DFT results

When monoclinic ordered Sn0.25Ge0.75Se0.25S0.5Te0.25 (#6) is calculated with MVS, the average electron effective mass is 0.53 m_e.
When tetragonal ZnSr3N2O (#123) is calculated with vdW-DF2, the average electron effective mass is 0.29 m_e.